Simulation summary

According to r²SCAN+rVV10, Pd1 Te4 Zr1 (No. 10) has a mass density of 6.90 g/cc, an energy relative to the most stable decomposition products of 121 meV per atom, an atomisation energy per atom of 3.99 eV/atom and a Fermi-level density of states of 0.44 per eV per atom. According to r²SCAN, O6 Sb1 Sc1 Sn1 (No. 149) has a heat of formation of -2.27 eV/atom.